Simulation summary

## tetragonal AgCuAl2S4 (No. 82)
r²SCAN+rVV10 results
calculated bandgap energy: 2.2 eV

## Hf5Ir3B (P63/mcm), (11-21) surface
DFT-PBEsol results
surface energy: 2.1 J/m^2

## tetragonal Li31MnPO7Cl16 (No. 99)
DFT (r2SCAN) results
density: 2.05 g/cc
energy relative to competing phases: 96 meV/atom
cohesive energy E_c: 3.59 eV atom⁻¹

## Ba2ThZrO6 (P21/c)
r²SCAN, of the electrons alone, at long wavelengths results
birefringence: 0.021
refractive index: 2.057

## monoclinic Cs2SnSe2S (No. 12)
r²SCAN+rVV10, quasi-harmonic to first order results
r2SCAN-calculated average linear thermal expansivity at room temperature: 26.3 ×10⁻⁶ K⁻¹
r2SCAN Grüneisen parameter γ at room temperature: 1.15
r2SCAN thermal pressure coefficient at room temperature: 1.21 MPa/K

## cubic Ca3WO6 (tricalcium tungstate) (No. 206)
DFT (r2SCAN) results
density: 4.85 g/cc
cohesive energy E_c: 6.12 eV atom⁻¹

## AuGe16F31 (P1)
r²SCAN+D4 results
volume: 16 Å3/atom

## rhombohedral GaSiS (No. 166)
hybrid DFT (HSE06) results
calculated minimum direct band gap: 1.76 eV
calculated band gap including spin-orbit coupling: 1.75 eV

## orthorhombic RhIrGe2 (No. 31), (001)-oriented surface
DFT (r2SCAN) results
surface energy: 1.6 J/m^2

## trigonal Ho2ScHfRe6Os2 (No. 156), (01-13)-oriented surface
DFT (r2SCAN) results
surface energy: 2.6 J/m^2

## hexagonal Pb2Sc14N10S3 (No. 187)
DFT (r2SCAN) results
modulus of rigidity: 96 GPa
Young's modulus: 231 GPa

## monoclinic LaCoAl (No. 12), (101)-oriented surface, spin-paired calculation
DFT (r2SCAN) results
electron work function: 3.1 eV

## KGaSb4Si2Se12 (P-42c)
r²SCAN+rVV10 results
formation energy from the elements: -0.5 eV atom⁻¹

## rhombohedral Cs4Rb8Cu12V7SbO32 (No. 160), (10-11)-oriented surface
DFT (r2SCAN) results
surface energy: 0.3 J/m^2

## triclinic LaGdBi14Te16Se16 (No. 1)
r²SCAN+rVV10 results
compression modulus: 31 GPa

## monoclinic NaCaZrNbO6 (No. 4)
hybrid DFT (HSE06) results
calculated minimum direct band gap: 4.82 eV